Simulation summary

Within r²SCAN ΔSCF, a Ta atom (bonded to 6 N at 1.78 to 2.54 Å; bonded to the added N; in the electrode's outer plane) at interstitial N (2.0 Å into the amorphous SiO2 from the electrode's outer plane) in a stack of amorphous SiO2 between TaN(001) electrodes with 4.0 more O per nm² (remark: atoms' shifts narrowly missed their lab check; one small model of the interface; atoms move off their sites) is found to have a ΔEB(Ta 4f) relative to TaF5 vapor (solid referred to the Fermi level, vapor to the vacuum level) of -11.62 eV and a Ta 4f core-electron binding energy (CEBE) minus its mean inside the electrode without the defect of 0.20 eV.